DFT results

VO$_{2}$, freestanding sheet; PW91 (remark: doubtful); total magnetic moment per atom: 0.33 μ_B/atom
PtNiGe$_{2}$ [P2$_{1}$/m, No. 11], -1% isotropic strain within the (001) plane; PET-OMat-S (machine-learned potential); cell volume per atom: 15.2 A^3/atom
GeHf$_{2}$N$_{4}$ [P2$_{1}$/m, No. 11]; PBEsol (remark: doubtful); average electron effective mass: 0.44 m₀
Zn$_{3}$PAs [Cmme, No. 67], 16 GPa; LDA; mean density of states in a window of roughly ±0.4 eV centred on E$_{F}$: 0.171 states/eV per atom